1. reaction CH2C(C)CH* → CH2CC* + CH* on Al-terminated RuAl(100) precovered with 1.9 tmm per nm², 1.07 nm² cell, tmm: trimethylenemethane: harmonic transition-state theory on rev-vdW-DF2 (remark: this method missed its lab check on clean surfaces' barriers; the barrier may be far too high, as the path may not begin at the reactant's lowest pose) log10(kf/s⁻¹) at 200 °C -0.5, log10(kf/s⁻¹) at 300 °C 1.9, log10(kf/s⁻¹) at 400 °C 3.7, log10 of the reverse reaction rate per site in s⁻¹ at unit coverages and 300 °C 2.4
2. (001)-cut slab of alpha-PbO₂-type SnO₂ (Pbcn) with 7 cationic layers and vacuum on both sides, indexed on a 4.7 × 5.7 × 5.2 Å cell, bare: one-shot HSE06 on r2SCAN+rVV10 orbitals and geometries (remark: this method missed its lab check; the k-mesh can miss a band edge) mean bulk-based ionization potential (IP) of the top and bottom surfaces 9.24 eV
3. alpha-quartz SiO₂, B dopant on a Si site neighboring a P dopant on a Si site, charge 0, C1 symmetry, local vibrational mode: the 2nd highest of 6: DFT-r2SCAN kinetic energy distribution (KED) fraction for the B atom in the defect 0.44, KE(O)/KE(mode) for O at 1.37 Å from defect B (higher ratio of 2 such atoms) 0.14, modal KE fraction (O neighbour, 1.38 Å from defect B) 0.11, fraction of the mode's kinetic energy on an O atom 1.37 Å from the defect's B (smaller fraction of 2 such atoms) 0.09, modal KE fraction (O neighbour, 1.46 Å from defect P) 0.04, kinetic energy distribution (KED) fraction for the P atom in the defect 0.03
4. a-InGaZnO₄ at a low density of 4.75 g/cm³, In atom (neighbours O at 2.08, 2.08, 2.13, 2.15 and 2.52 Å; nearest metal Ga at 3.14 Å; 2.33 Å from the defect) at an O vacancy (charge +1; the missing O was bonded to 2 In and 1 Ga; nearest metals Ga at 1.7 Å, In at 2.3 Å, In at 2.3 Å, Ga at 3.3 Å and Zn at 3.3 Å): DFT-r2SCAN (remark: not checked against measurements; a learned potential made the glass; this method's Ga and In couplings were 30 to 70% too small in two measured radicals; the isotropic part lacks core polarization; this form is never the stable one in HSE06) ¹¹⁵In hyperfine tensor average (Axx + Ayy + Azz)/3 373 MHz, ¹¹⁵In hyperfine interaction along the principal axis of weakest coupling 366 MHz, ¹¹⁵In hyperfine coupling tensor principal component (intermediate in magnitude) 368 MHz, ¹¹⁵In HFCC (largest-magnitude principal component) 383 MHz
5. W(110) whose terrace holds 0.9 F atoms per nm², etch step *WOF + *F → WOF2(g) (the W is an adatom, and takes F from the terrace), 1.13 nm² cell: RPBE//r2SCAN+rVV10 (remark: not checked against measurements; a structure isn't fully relaxed; its electronic state is in doubt; the open-shell product is less sure) ΔEr for forming the separated products 3.82 eV, ΔE_des of the gaseous product 3.11 eV, E_des of the product from its lowest-energy adsorbed state found 3.56 eV
6. electron-impact cracking of Si₂H₃ gas to SiH₂Si⁺ + H + 2e⁻, parent molecule: disilenyl radical: r2SCAN-D4//ωB97X-D3(BJ) (remark: not checked against measurements) thermodynamic threshold energy at 0 K 10.70 eV
7. gas-phase addition of BH₃ to MoOCl₄ to form MoH(BH₂O)Cl₄: r2SCAN-D4 on a saddle from the learned potential OrbMol-v2 (remark: not checked against measurements; DFT didn't confirm this saddle) Eel(TS) − Eel(separated reactants) for singlet step 2 of 2 -15.3 kJ mol⁻¹
8. Cl diffusion along the coincidence interface of Mo(110) with Ti-terminated TiN(111), matched at 14:13 surface cells, rotated by 0.8°, TiN strained by 0.2% and -2.7%: RPBE (remark: the same calculation in r2SCAN missed its lab check; an idealized interface) sum of migration energy along [1̄11] and any defect formation energy 2.56 eV, sum of migration energy along [11̄2] and any defect formation energy 2.56 eV, activation energy in the easiest direction minus the bulk value -0.43 eV, Qgb,min − Q_bulk + E_seg -1.81 eV
9. pseudomorphic Pd on bare cubic TaN(100): RPBE (remark: the same calculation in r2SCAN+rVV10 missed its lab check on wetting; this method wrongly makes the bulk metal magnetic; depends on the slab's thickness, as the crystal is unstable; includes a change of the substrate itself; a soft, vacancy-free slab, unlike the real crystal; the slab's layers can slide, which moves energies by 0.2 eV) incremental formation energy per atom of layer 1 vs. unstrained bulk metal (negative values indicate wetting) -0.08 eV, γ(1 ML/substrate) − γ(bare substrate), with μ_metal = E_bulk -0.12 J m⁻²
10. a-GaZnO (Ga:Zn = 5:1), Ga atom (with a share of the trapped electrons; neighbours O at 1.81, 1.84, 1.85 and 1.85 Å; nearest metal Ga at 2.80 Å; 2.34 Å from the defect) at an O vacancy (charge 0; the missing O was bonded to 2 Ga and 2 Zn; nearest metals Zn at 1.6 Å, Ga at 1.6 Å, Zn at 2.2 Å, Ga at 2.3 Å and Ga at 3.2 Å): LAK ΔSCF on r2SCAN geometries (remark: not checked against measurements; a learned potential made the glass) Ga 2p BE shift vs. mean Ga BE of the defect-free film 0.30 eV
11. atomic F adsorbed on bare Co(0001), coverage 1.19 per nm²: RPBE shortest bond length between an F atom of the adsorbate and an Co atom of the surface 2.10 angstrom
12. the aqueous half-reaction [CeF6]²⁻ + e⁻ ⇌ [CeF6]³⁻: PBE0-D3(BJ)/SMD//B3LYP-D4 with no outer waters and a literature proton hydration energy (remark: the same calculation in ωB97M-V/SMD missed its lab check; the method's mean absolute error on like measurements is 0.38 V) standard-state reduction potential referenced to SHE -0.49 V
13. single gas-phase pair of neutral Ba and Tl atoms, lowest electronic state found, classical scattering by the repulsive part of the potential, by centre-of-mass energy: scalar-relativistic LDA (remark: not checked against measurements) MTCS at 100 eV 6.24 Å², MTCS at 300 eV 4.02 Å², MTCS at 1000 eV 2.34 Å², MTCS at 3000 eV 1.31 Å²
14. single gas-phase pair of neutral Cr and Ru atoms, lowest electronic state found, head-on collision, by centre-of-mass energy: scalar-relativistic PBE0 (remark: not checked against measurements) closest-approach distance at 1000 eV 0.595 angstrom, closest-approach distance at 3000 eV 0.4129 angstrom
15. the hcp Ti(0001) / Si-terminated fluorite CoSi2(111) junction, listed from the bottom up, matched at 12:7 surface cells, strained by up to 1.1%, each crystal's close-packed rows turned from the last one's by 11°: r2SCAN + Landauer transport (remark: this method missed its lab check on sharp joins of pure metals; an idealized interface; may not be converged) specific resistance (resistance × area) 4.28 fΩ m², mean reflection coefficient for electrons arriving from the bottom Ti layer 73.8 %, mean electron reflection probability, upper CoSi₂ side 78.0 %, ballistic Landauer conductance per unit area 0.1774 ×10¹⁵ S/m²
16. clean Ru(0001), reaction HfCpCl3 → C5H4Cl3Hf* + H* (by C-H scission; HfCpCl3 = trichloro(cyclopentadienyl)hafnium), 1.01 nm² cell, gas at 10 Pa: transition-state theory on optB88-vdW//r2SCAN+rVV10 (remark: r2SCAN+rVV10 missed its lab check on sticking probabilities; assumes that the H is carried off; the adsorbed molecule has a nearly broken bond) log10(r_net / s⁻¹) per site at 150 °C, competing reactions neglected 0.4, log10(r_net / s⁻¹) per site at 250 °C, competing reactions neglected 2.8, log10(r_net / s⁻¹) per site at 350 °C, competing reactions neglected 3.9, log10(r_net / s⁻¹) per site at 450 °C, competing reactions neglected 4.0
17. MoO(CH₃)Cl on Mo(110): rev-vdW-DF2 (remark: some starts fell apart, so it may be short-lived) total net Bader charge summed over the adsorbate atoms -1.54 e, ΔΦ_ads at an area of 1.12 nm² per adsorbate -0.49 eV, wavenumber of the stiffest harmonic adsorbate mode 2981 cm-1
18. β-Si₃N₄(0001) surface with 6.0 NH₂ and 6.0 NH groups per nm², Hf atom (in BCl2H5HfN3; bonded to 3 N, and to 4 N of the surface) of the adsorbed product of the step Hf-N-H* + BCl3 → Hf-N-BCl2* + HCl (earlier: HfCl4 binds at N-H and loses Cl as HCl, then NH3 replaces the grafted group's Cl with NH2, releasing HCl (three times)), coverage 0.67 per nm²: r2SCAN on r2SCAN+rVV10 geometries (remark: the product may have lower forms) ground-state Bader charge of Hf 2.47 e, Hf Bader charge (core-hole state, incl. hole charge) 2.50 e, adsorbate Bader electron gain in the core-hole state (overstates charge transfer) 0.46
19. Si₂₇C₁₈O₄₅H₅₄ model of organosilicate glass (SiCOH) with a methyl-to-silicon ratio of 2:3, one Xe atom, at one cell's bottleneck, centred 2.39 Å from the nearest atom of the undisturbed glass, closest contact Xe to H 2.91 Å: transition-state theory on r2SCAN+rVV10 (remark: not checked against measurements; the glass is a bond-switching model; uncertain by an order of magnitude or more; a real film may be far more permeable) log10 permeability coefficient (mol m⁻¹ s⁻¹ Pa⁻¹) for that cell at 25 °C, dilute gas -21.2, log10 permeability coefficient (mol m⁻¹ s⁻¹ Pa⁻¹) for that cell at 200 °C, dilute gas -18.5, log10 permeability coefficient (mol m⁻¹ s⁻¹ Pa⁻¹) for that cell at 400 °C, dilute gas -17.1
20. A-La₂O₃, O monovacancy, charge -1, spin 1/2, on the O site with 6 La at a mean 2.73 Å, about C3v symmetry, nucleus: La with 7 O at 2.31 to 2.76 Å, 3.86 Å from the atom with the most spin, mean of 3 alike: PBEsol on HSE06 geometries (remark: this charge is never the stable one; the defect's images may have set the spin's place) spin-up minus spin-down electron count in the atom's Voronoi cell 0.009 electrons
21. unsupported 12-cation-layer (101) slab cleaved from ferroelectric o-ZrO₂ (Pca21), polar axis c, with 1 × (OH⁻ added on the positive face and H⁺ added on the negative face) per 37 Å² cell: r2SCAN+rVV10 (remark: not checked against measurements) interlayer relaxation between cation layers 7 and 8 relative to the bulk (numbered from the positive polar surface) -0.3 %, interlayer relaxation between cation layers 8 and 9 relative to the bulk (numbered from the positive polar surface) 0.6 %, interlayer relaxation between cation layers 9 and 10 relative to the bulk (numbered from the positive polar surface) -1.5 %, interlayer relaxation between cation layers 10 and 11 relative to the bulk (numbered from the positive polar surface) 5.1 %, interlayer relaxation between cation layers 11 and 12 relative to the bulk (numbered from the positive polar surface) -10.5 %
22. aqueous cleavage of the Si-O bond of Si(C3H7)(OH)2-OSiH3 (a cluster model of a low-k film or a silane's monolayer) by OH⁻, 3 further explicit waters, etchant at 1 mol/L, associative path: r2SCAN-D4/SMD//B3LYP-D4 (remark: this method missed its lab check; the change with temperature is unreliable) log10 of the pseudo-first-order Eyring rate constant per bond in s⁻¹ at 80 °C and 1 mol/L etchant 3.6
23. Cu2O(100) with 5.6 bridging OH per nm² (a model of copper's native oxide), carrying the product of O-H* + RuO4 → O-RuO3(OH)*, reaction RuO3(OH)* + H2 → (RuO3(OH)·H2)* (with its H-H bond parted), 1.43 nm² cell: HSE06-D3(BJ)//r2SCAN+rVV10 (remark: not checked against measurements; the precursor's own reaction is doubtful) reaction barrier from the adsorbed state 1.10 eV, ΔE‡ relative to the separated reactants 0.99 eV, reaction energy to the adsorbed products, relative to the separated reactants -2.68 eV
24. C [Fd-3m], N on C's site, charge -1, atom: C with 1 N at 1.44 Å and 3 C at 1.52 to 1.56 Å, 1.4 Å from the defect: HSE06 ΔSCF on r2SCAN geometries (remark: such values missed their lab check) C 1s core-level binding energy shift from the defect-free crystal 0.04 eV
25. H₂O on a Si(100)-(2×1) slab whose dimer atoms each carry one Br, coverage 0.85 per nm², intact: CCSD(T)-corrected RPA+rSE//r2SCAN+rVV10 (remark: not checked against measurements) adsorption energy (negative if bound) -0.24 eV
26. transfer of one hydrogen atom from adsorbed CH₂NCH to the Mo/N-terminated β-Mo₂N(001) surface to leave adsorbed CH₂NC: r2SCAN+rVV10//rev-vdW-DF2 (remark: not checked against measurements; the program warned about an electronic state) energy of reaction with all species adsorbed separately 0.18 eV
27. single gas-phase pair of neutral Zn and Y atoms, lowest electronic state found, relative to the separate atoms: scalar-relativistic CCSD(T) (remark: not checked against measurements; less sure, as one determinant describes the pair poorly) interatomic potential at 1.8 Å 6.581 eV, interatomic potential at 2.4 Å 0.839 eV
28. SiCl₂N(CH₃)₂(ads) on CoSi₂(110) with Co/Si termination: rev-vdW-DF2 closest N(ads)–Si(surf) contact 2.05 angstrom, closest Si(ads)–Co(surf) contact 2.19 angstrom, shortest Si(adsorbate)–Si(surface) bond length 2.78 angstrom, carbon–nitrogen bond length in the adsorbate 1.49 angstrom, nitrogen–silicon bond length in the adsorbate 1.92 angstrom, silicon–chlorine bond length in the adsorbate 2.10 angstrom
29. gaseous Al(Me-amd)Cl2, 10 Pa in 100 Pa of N2, Me-amd: N,N'-dimethylacetamidinate: unimolecular rate theory on r2SCAN-D4//PBE0-D3(BJ) (remark: the same calculation in ωB97M-V missed its lab check on main-group rates) log10 of the upper-bound overall first-order rate of one-step unimolecular decomposition in s⁻¹ at 100 °C -19.6, log10 of the upper-bound overall first-order rate of one-step unimolecular decomposition in s⁻¹ at 200 °C -12.5, log10 of the upper-bound overall first-order rate of one-step unimolecular decomposition in s⁻¹ at 300 °C -7.9, log10 of the upper-bound overall first-order rate of one-step unimolecular decomposition in s⁻¹ at 400 °C -4.6, temperature at which the upper bound on the total single-step unimolecular decomposition rate constant reaches 0.01 s⁻¹ 510 °C
30. fluorinated anatase TiO2(001), with 4.7 terminal F per nm², etch step *TiF + *O + HF(g) + H2O(g) → *TiF-F + *O-H + H2O(g) (HF splitting its H-F bond over TiF and O, with H2O as the proton's relay), 1.28 nm² cell: r2SCAN+rVV10 (remark: not checked against measurements) E_rxn, isolated reactants to isolated products -1.06 eV, reaction energy before product desorption, relative to the separated reactants -1.82 eV, ΔE_des of the gaseous product 0.76 eV
31. SiCl4 adsorbed on hydroxylated tetragonal SrTiO3(001), SrO-ended, with 3.3 OH that bridge two Sr and 3.3 lattice OH per nm², coverage 0.83 per nm², intact: HSE06-D3//r2SCAN+rVV10 (remark: not checked against measurements; the real surface's reconstruction is left out; the surface is metastable, as it has a lower form; at best metastable, as a reacted form is lower in r2SCAN+rVV10; a bond of the surface opens) adsorption energy (negative if bound) -3.17 eV
32. the aqueous cleavage of the Zr-O bond of Zr(OH)2F-OZr(OH)3 (a cluster model of ZrO2) by F⁻, 3 further explicit waters, etchant at 1 mol/L, a path on which the metal first binds the new group: ωB97M-V/C-PCM//B3LYP-D4 (remark: this method missed its lab check; includes the metal's uptake of water; the metal may hold too few waters; forms with a further bridge, which can be much lower, were left out) G_rel of the reactant complex (RC) at 25 °C, with the infinitely separated reactants set to zero -77.2 kJ mol⁻¹, Gibbs free energy of the first transition state (Zr-F bond formation and H transfer) relative to the separated reactants at 25 °C -78.1 kJ mol⁻¹, ΔG of the intermediate vs. separated reactants (bond intact, new ligand other than H2O on the metal, 25 °C) -183.3 kJ mol⁻¹, ΔG_TS2 relative to the free reactants (Zr-O breaking, T = 25 °C) -114.9 kJ mol⁻¹, Gibbs energy ΔG of the post-reactive complex relative to the reactants at infinite separation (25 °C) -130.7 kJ mol⁻¹